Task: estimate the r2SCAN shifted to the HSE06 gap result for Ag4(SO4)Te (P213).
Answer: refractive index at long wavelengths 2.48, electronic permittivity 6.16, refractive index at 589 nm 2.87, onset of direct absorption at 1 per μm 1.95 eV, theoretical onset above band gap 0.13 eV and onset of direct absorption at 10 per μm 2.63 eV

Task: estimate the r2SCAN+rVV10 shifted to the HSE06 gap result for KSrRhCl6 (P-31c).
Answer: refractive index at long wavelengths 1.78, electronic permittivity 3.16, refractive index at 589 nm 1.82, birefringence at long wavelengths 0.010, birefringence at 589 nm 0.008 and Abbe number 24

Task: estimate the r2SCAN+U+rVV10 shifted to the HSE06 gap result for Fr3MnBr5 (I4/mcm).
Answer: refractive index at long wavelengths 1.74, electronic permittivity 3.03, refractive index at 589 nm 1.77, birefringence at long wavelengths 0.001, birefringence at 589 nm 0.001 and Abbe number 35

Task: estimate the r2SCAN shifted to the HSE06 gap result for Rb2SbF5 (Cmcm).
Answer: refractive index at long wavelengths 1.56, electronic permittivity 2.42, refractive index at 589 nm 1.57, birefringence at long wavelengths 0.056, birefringence at 589 nm 0.060 and Abbe number 45

Q: What does r2SCAN+rVV10 shifted to the HSE06 gap give for ZnRuCl6 (C2/m)?
A: The refractive index at long wavelengths is 2.22, the electronic permittivity is 4.93, the refractive index at 589 nm is 2.47, the birefringence at long wavelengths is 0.374, the birefringence at 589 nm is 0.614 and the onset of direct absorption at 1 per μm is 2.26 eV.

Q: What does r2SCAN shifted to the HSE06 gap give for Cu6GaO8Br (Fm-3m)?
A: The refractive index at long wavelengths is 4.57, the electronic permittivity is 20.9, the refractive index at 589 nm is 2.50, the onset of direct absorption at 1 per μm is 0.59 eV, the theoretical onset above band gap is 0.02 eV and the onset of direct absorption at 10 per μm is 0.64 eV.

Task: estimate the r2SCAN shifted to the HSE06 gap with spin–orbit coupling result for Sr2LaPaO6 (P21/c).
Answer: refractive index at long wavelengths 1.90, electronic permittivity 3.59, refractive index at 589 nm 1.92, birefringence at long wavelengths 0.023, birefringence at 589 nm 0.024 and Abbe number 45

Task: estimate the r2SCAN shifted to the HSE06 gap result for Ra2In2O5 (Ima2).
Answer: refractive index at long wavelengths 2.04, electronic permittivity 4.14, refractive index at 589 nm 2.15, birefringence at long wavelengths 0.094, birefringence at 589 nm 0.107 and onset of direct absorption at 1 per μm 2.46 eV